Formula; Space group; System; Functional; E_f [eV atom⁻¹]; lab value
orthorhombic Ti₂CoO₅; No. 63; -; r2SCAN+rVV10; -2.83; -
LaFe4B4; P42/n; -; DFT (PBE); -0.42; -
Hg4CoI10; I-4; -; r2SCAN+U; -0.34; -
O1-CoO2; P-3m1; no spin; r2SCAN meta-GGA; -0.96; -
orthorhombic Li₂Fe₂P₃O₁₁; No. 38; -; r2SCAN+U; -2.34; -
hexagonal InAu; No. 194; -; r2SCAN meta-GGA; -0.28; InAu (phase not stated): formation enthalpy = -10.8 kcal/mol (298.15 K)
tetragonal GaLaSrO₄; No. 107; -; r2SCAN meta-GGA; -2.99; -
KHgCl3; Pnma; -; r2SCAN+rVV10; -1.46; KHgCl3 (phase not stated): formation enthalpy = -671.1 kJ/mol
rhombohedral Cd₁₂Au₅Sr₂; No. 166; -; r2SCAN meta-GGA; -0.28; -
monoclinic TcCrSr₂O₆; No. 12; -; r2SCAN+U; -2.63; -
trigonal YSrNaI₆; No. 163; -; DFT (PBE); -1.49; -
monoclinic Ga₂NaH₇; No. 14; -; r2SCAN meta-GGA; -0.04; -
tetragonal CoCs₂SiO₄; No. 82; -; DFT (PBE); -1.82; -
orthorhombic YbLaCsTe₃; No. 63; -; DFT (PBE); -1.38; -
tetragonal Rh₄NpAs₃; No. 123; -; DFT (PBE); -0.50; -
K2Mn2O3; P42/nnm; -; DFT (PBE); -1.29; -
tetragonal FeLiRb₂F₆; No. 123; -; HSE06 hybrid DFT; -2.82; -
rhombohedral Ni₂Co₇Y₃; No. 160; -; r2SCAN meta-GGA; -0.13; -
ilmenite-type TiCoO₃; -; -; r2SCAN+U+rVV10; -2.50; formation enthalpy = -291.5 kcal/mol, or -2.528 eV/atom (298 K)
cubic PdMnTe; No. 216; -; DFT (PBE); -0.19; -
monoclinic AlMgKP₂; No. 12; -; LAK; -0.77; -
tetragonal W₅Ta₄Na₂H₁₁; No. 119; -; r2SCAN meta-GGA; -0.16; -
tetragonal Ni₃Mn₃SbAs₂; No. 119; -; r2SCAN meta-GGA; -0.39; -
ReF4; P2/c; -; r2SCAN meta-GGA; -2.13; -